DFT results

With ωB97X-D3(BJ), we obtain for the gas-phase ligand exchange MoBr4 + AlCl3 → MoBr3Cl + AlBrCl2 a reacting Mo-Br bond length in reactant 1 of 2.36 Å, a Mayer bond order of the reacting Mo-Br bond in the first reactant of 1.17, a Hirshfeld charge of Mo in the first reactant of 0.49 e, a second reactant's reacting Al–Cl bond length of 2.07 Å, a BO_Mayer(Al–Cl) of the reacting bond in reactant 2 of 1.27 and a Hirshfeld charge at the Al center of the second reactant of 0.54 e.